Computed values

Task: estimate the DFT (r2SCAN) result for tetragonal Sr2IrPt3Si4 (#115).
Answer: field gradient Vzz (Ir) -5.87 ×10²¹ V/m² and field gradient's asymmetry (Ir) 0.00

Q: What does DFT (r2SCAN) give for orthorhombic MgRhPt3 (#63)?
A: The field gradient Vzz (Rh) is -1.35 ×10²¹ V/m² and the field gradient's asymmetry (Rh) is 0.18.

Q: What does DFT (r2SCAN) give for Ti3Ir (Immm)?
A: The field gradient Vzz (Ir) is 20.0 ×10²¹ V/m², the field gradient's asymmetry (Ir) is 0.22, the quadrupole coupling size (Ir) is 395 MHz and the highest NQR line (Ir) is 199 MHz.

Q: What does DFT (r2SCAN) give for tetragonal CFTS (#111)?
A: The field gradient Vzz (Sn) is 1.34 ×10²¹ V/m².

Q: What does DFT (r2SCAN) give for VIr3 (Pm-3m)?
A: The field gradient Vzz (Ir) is -4.43 ×10²¹ V/m², the field gradient's asymmetry (Ir) is 0.00, the quadrupole coupling size (Ir) is 87.3 MHz and the highest NQR line (Ir) is 43.7 MHz.

Task: estimate the DFT (r2SCAN) result for orthorhombic La4PtGa3 (#25).
Answer: field gradient Vzz (Pt) -28.1 ×10²¹ V/m² and field gradient's asymmetry (Pt) 0.37

Task: estimate the DFT (r2SCAN) result for orthorhombic SrAuZn2Al (#44).
Answer: field gradient Vzz (Au) 8.67 ×10²¹ V/m² and field gradient's asymmetry (Au) 0.23

Task: estimate the r²SCAN+rVV10 result for monoclinic BiHgN (#12).
Answer: field gradient Vzz (Hg) 45.9 ×10²¹ V/m² and field gradient's asymmetry (Hg) 0.04